* Sc₆RuGa₂ in P6̄2m, No. 189: DFT (LDA) near-Fermi-level density of states (DOS, window half-width ≈ 0.2 eV) 1.218 states/eV per atom
* Ca₃Ir₂Ge₄(010) surface in C2/m, No. 12, 4.3 Å thick: r²SCAN+SOC (remark: doubtful) near-Fermi-level density of states (DOS, window half-width ≈ 0.2 eV) 0.432 states/eV per atom
* Ir₂Rh₃ in P2₁/m, No. 11: hybrid DFT (HSE06) near-Fermi-level density of states (DOS, window half-width ≈ 0.2 eV) 0.868 states/eV per atom
* WRu2 in I41/amd, (001) surface, 5.9 Å film: r²SCAN+rVV10 near-Fermi-level density of states (DOS, window half-width ≈ 0.2 eV) 1.115 states/eV per atom
* Zn₂Al₇(101̄0) surface in P3̄1m, No. 162, 8.5 Å thick: DFT-PBEsol near-Fermi-level density of states (DOS, window half-width ≈ 0.2 eV) 0.322 states/eV per atom
* UAsS in P4/nmm, No. 129: hybrid DFT (HSE06) near-Fermi-level density of states (DOS, window half-width ≈ 0.2 eV) 0.332 states/eV per atom, spin polarisation near the Fermi level 58.02 %, largest local spin magnetic moment μ_spin 2.280 Bohr magnetons [expt.: ordered moment 1.14 μB (for U, neutron diffraction)]
* VTa₂NbC₄(112̄0) surface in R3m, No. 160, 6.2 Å thick: DFT-PBEsol near-Fermi-level density of states (DOS, window half-width ≈ 0.2 eV) 0.485 states/eV per atom
* Fe₂Ge, (101̄0)-oriented slab, approximately 11 Å thick: HSE12s near-Fermi-level density of states (DOS, window half-width ≈ 0.2 eV) 0.241 states/eV per atom, spin polarisation near the Fermi level 1.28 %, largest local spin magnetic moment μ_spin 3.253 Bohr magnetons
* BaAgSn(001) surface in P2₁3, No. 198, 14.5 Å thick: HISS near-Fermi-level density of states (DOS, window half-width ≈ 0.2 eV) 0.416 states/eV per atom
* NbCuAl(100) surface in I4mm, No. 107, 8.6 Å thick: DFT (r2SCAN) near-Fermi-level density of states (DOS, window half-width ≈ 0.2 eV) 0.328 states/eV per atom
* Ta2BSe2 in R-3m, sheet, 3 layers: HSE06+D3(BJ) near-Fermi-level density of states (DOS, window half-width ≈ 0.2 eV) 0.256 states/eV per atom
* HfTiGe4 in C2/m, (110) surface, 5.9 Å film: DFT-PBEsol near-Fermi-level density of states (DOS, window half-width ≈ 0.2 eV) 0.501 states/eV per atom
* LaZnNiGe₂(100) surface in I4̄m2, No. 119, 4.1 Å thick: hybrid DFT (HSE06) near-Fermi-level density of states (DOS, window half-width ≈ 0.2 eV) 0.265 states/eV per atom
* TiPt(100) surface in Pnma, No. 62, 10.1 Å thick: DFT-PBEsol near-Fermi-level density of states (DOS, window half-width ≈ 0.2 eV) 1.068 states/eV per atom
* Pd₃Ni₄(112̄0) surface in R3m, No. 160, 3.9 Å thick: DFT (r2SCAN) near-Fermi-level density of states (DOS, window half-width ≈ 0.2 eV) 0.879 states/eV per atom, spin polarisation near the Fermi level -58.06 %, largest local spin magnetic moment μ_spin 1.145 Bohr magnetons
* HfTaS₂Se₂ in P2/m, No. 10, 2D form, 1 ML: DFT (LDA) near-Fermi-level density of states (DOS, window half-width ≈ 0.2 eV) 0.369 states/eV per atom
* BaHfAs₂(112̄0) surface in P6₃/mmc, No. 194, 10.0 Å thick: DFT (r2SCAN) near-Fermi-level density of states (DOS, window half-width ≈ 0.2 eV) 0.145 states/eV per atom
* Mg₃RhAg₂ in P4/mmm, No. 123: DFT-PBEsol near-Fermi-level density of states (DOS, window half-width ≈ 0.2 eV) 0.295 states/eV per atom, modulus of rigidity (Hill average) 42.00 GPa, aggregate Young's modulus Y (VRH) 108.1 GPa, elastic stiffness c11 132.6 GPa, elastic stiffness c12 61.01 GPa, elastic stiffness c13 70.52 GPa
* Mg₂Rh(010) surface in Cmcm, No. 63, 13.6 Å thick: HISS near-Fermi-level density of states (DOS, window half-width ≈ 0.2 eV) 0.227 states/eV per atom
* La₅CoAu₂(100) surface in Pbam, No. 55, 13.5 Å thick: HISS near-Fermi-level density of states (DOS, window half-width ≈ 0.2 eV) 0.749 states/eV per atom
* NiCu₂Al in I4̄m2, No. 119: MS-PBEl near-Fermi-level density of states (DOS, window half-width ≈ 0.2 eV) 0.424 states/eV per atom, mean magnitude of the group velocity on the Fermi surface 6.600 10⁵ m/s
* Ti₆SnSb₂(101̄0) surface in P6̄2m, No. 189, 6.2 Å thick: DFT-PBEsol near-Fermi-level density of states (DOS, window half-width ≈ 0.2 eV) 1.800 states/eV per atom
* InVSe2 in P-6m2, (11-20) surface, 6.6 Å film: hybrid DFT (HSE06) near-Fermi-level density of states (DOS, window half-width ≈ 0.2 eV) 0.239 states/eV per atom
* PtPdZn4 in C2/m, (110) surface, 13.4 Å film: r²SCAN+SOC near-Fermi-level density of states (DOS, window half-width ≈ 0.2 eV) 0.315 states/eV per atom